Simulation summary

| Compound | Symmetry | Functional | Volume [Å3/atom] |
|---|---|---|---|
| TaNi5Pb2 | I4/mmm, #139 | r2SCAN | 16.9 |
| Na2Hf2Ti2O9 | P-3c1, #165 | r2SCAN | 12.4 |